Compound; System; Method; Remark; Result
silanol-terminated SiO2(101) in the α-cristobalite structure, αOH = 4.9 OH/nm² (single silanols only); "reaction O-H* + O-AlCl2* → (O)2AlCl* + HCl (later ligand exchange; following O-H* + AlCl3 → O-AlCl2* + HCl; the grafted Al is bonded to one O and one OH of the surface), 1.63 nm² supercell"; transition-state theory on rev-vdW-DF2//r2SCAN+rVV10; "r2SCAN+rVV10 missed its lab check on barriers; a lower path may exist; the products lie above the transition state"; "lg(k/s⁻¹) at 100 °C -1.1; lg(k/s⁻¹) at 200 °C 2.0; lg(k/s⁻¹) at 300 °C 4.0; lg(k/s⁻¹) at 400 °C 5.4"
gaseous S(O)H⁺; singlet, cation of: hydridooxosulfur; ωB97X-D3(BJ); -; ZPE correction 0.305 eV
tetragonal P42/nmc Hf0.5Zr0.5O2 with Ga substituting 18.8% of the cation sites and charge-compensating vacancies on 4.69% of the O sites; cell and ions relaxed to zero stress, single Hf13Zr13Ga6O61 SQS cell; HSE06 on r2SCAN+rVV10 geometries; "not checked against measurements; the tetragonal cell is distorted, and is tetragonal only on average"; calculated E_gap (counting any defect levels) 5.46 eV
gaseous IrCp(OH2); name: aqua(cyclopentadienyl)iridium; r2SCAN-D4//ωB97X-D3(BJ); "not checked against measurements; a ground state's spin is unsure"; "vertical ionization energy 5.92 eV; adiabatic ionization potential 5.72 eV; VEA 0.37 eV; adiabatic EA (anion relaxes to weakly associated fragments) 0.79 eV"
substitutional W on the Hf site in freestanding 1T-HfSe2 monolayer; -; dielectric-dependent range-separated hybrid r2SCAN; a charge is only barely stable; "highest stable charge state 2 e; lower end of the range of stable charges -1 e"
short-circuited Pt/PbTiO3/Pt heterostructure (tetragonal P4mm film, all layers (001)-oriented); 13 cation planes thick, ending in PbO, fcc Pt strained to fit the film, abrupt single-domain model; PBEsol on r2SCAN+rVV10 geometries; the same calculation in HSE06 missed its lab check; "φBn at the interface where P points from the electrode into the film 1.06 eV; n-type Schottky barrier with polarisation pointing towards the interface 0.74 eV; p-type SBH (polarization away from the interface) 0.64 eV; hole SBH at the interface on the head side of the polarization vector 0.95 eV"
A-type lanthanum oxide; Au at an interstitial site; r2SCAN; -; "Bader charge of the Au atom in charge state +3 0.99 e; Bader charge of the Au atom in charge state +1 0.31 e; Bader charge of the Au atom in charge state -1 -0.60 e"
Sn(NMe2)4 adsorbed on bare Ir(111); molecular adsorption, coverage 0.98 nm⁻²; rev-vdW-DF2; "partly dissociated, with a bond stretched by over 18%; at best metastable, as a reacted form is lower in r2SCAN+rVV10"; shortest N-Ir bond length between adsorbate and surface 2.12 Å
the gas-phase dissociative ionization e⁻ + CH2FCl → CHFCl + H⁺ + 2 e⁻; -; CCSD(T)//ωB97X-D3(BJ); -; Eth (thermochemical, 0 K) 17.81 eV
4H-silicon carbide; Nb atom occupying a Si lattice site, at the k site of Si, total magnetic moment 0 μ_B for q = +1 and 1 μ_B for q = 0; HISS; such values missed their lab check; "E(q = +1, Req of q = 0) − E(q = +1, Req of q = +1) 0.40 eV; dimensionless Huang–Rhys coupling constant S for the defect relaxing in charge state +1 from its charge 0 geometry 6.8; effective phonon frequency ħΩ for charge state +1 in the +1/0 configuration coordinate diagram 52 meV; E(q = 0, Req of q = +1) − E(q = 0, Req of q = 0) 0.38 eV; dimensionless Huang–Rhys coupling constant S for the defect relaxing in charge state 0 from its charge +1 geometry 6.7; effective phonon frequency ħΩ for charge state 0 in the +1/0 configuration coordinate diagram 49 meV"
the reaction Ta(NH2)I2* → Ta(NH2)I* + I* on N-terminated ε-TaN(10-11); -; harmonic transition-state theory on r2SCAN+rVV10//rev-vdW-DF2; the same calculation in rev-vdW-DF2 missed its lab check on barriers; "log10 of the forward rate coefficient in s⁻¹ at 200 °C 11.1; log10 of the forward rate coefficient in s⁻¹ at 300 °C 11.3; log10 of the forward rate coefficient in s⁻¹ at 400 °C 11.4; log10 of the reverse rate coefficient in s⁻¹ per surface site at 300 °C, for unit coverages of the reacting species 6.0"
amorphous-like RuO2 layer on Ru(0001) with 3.8 surface OH per nm² (modelling Ru's native oxide); "HfCl4 adsorbed on a full inhibitor layer of acetic acid (bound by AcOH + OH* → C2H3O2* + H2O; 3.8 per nm²), less one molecule per cell,, surface cell area 1.57 nm²"; optB88-vdW//r2SCAN+rVV10; "not checked against measurements; a better pose may have been missed; its electronic state is in doubt; one patch of a glass that a learned potential made; the reference layer relaxed to a lower form"; ΔE_ads for the molecularly adsorbed state (negative = stable) -1.70 eV